First-principles data

Q: What does vdW-DF3-opt1 give for triclinic Au₂Cu (space group P1̄)?
A: The V/N is 15.4 Å³/atom.